Computed values

crystal, space group, system, theory, Δμ_tot of the cell upon incorporation of a single Se atom [μB]
Nb3C, No. 59, Se_i, r2SCAN, 0.00
Mn3CoSi4, No. 146, Se_i, r2SCAN, -4.33